{"formula": "Sb", "case": "(0001) slab, thickness of about 15 Å, with substitution of the outermost Sb by Sn", "xc": "GGA-PBEsol", "vacuum work function [eV]": 4.6}
{"formula": "Pt₂GeSi", "case": "(001) slab, around 7 Å in thickness, indices relative to the ordered structure's axes, outermost Ge exchanged for Sn", "xc": "GGA-PBEsol", "vacuum work function [eV]": 4.7}
{"formula": "Pt₂CdZn", "sg": "P4/mmm", "case": "(110) slab, 4.1 Å slab", "xc": "r²SCAN", "vacuum work function [eV]": 4.7}
{"formula": "Hf₃SnSe₈", "case": "two-dimensional structure", "xc": "GGA-PBEsol", "vacuum work function [eV]": 5.7}